First-principles data

AuAlSe2 (gold aluminum selenide) [No. 72], Br-for-Se substitution (Br_{Se}), under the most favorable growth conditions for the defect by r2SCAN+rVV10 with HSE06 band edges → formation energy (EF = Eg/2) 2.03 eV
Y4Ga2O9 (yttrium gallium oxide) [No. 14], Ga interstitial (Ga_{i}), under the most favorable growth conditions for the defect by r2SCAN with HSE06 band edges (remark: further charges may be stable) → charge-state +3 formation energy (EF at the VB maximum) -7.50 eV, charge-state +2 formation energy (EF at the VB maximum) -3.89 eV, charge-state +1 formation energy (EF at the VB maximum) -1.47 eV
h-BN [No. 194], Mg–B complex (Mg_{B}–B_{N}) by PBE0 (remark: B_N–Mg_B(-3) has rearranged away from the named sites; B_N–Mg_B(-3) may not be converged) → transition level ε(−1/−3) measured from the VBM 5.48 eV
Ca2TiO4 (calcium titanium oxide) [No. 62], La-for-Ca substitution (La_{Ca}), Wyckoff 4c, x = 0.22, y = 0.25, z = 0.49 by r2SCAN with HSE06 band edges (remark: further charges may be stable) → transition level ε(+1/0) measured from the VBM 4.43 eV, transition level ε(+1/0) measured down from the CBM 1.40 eV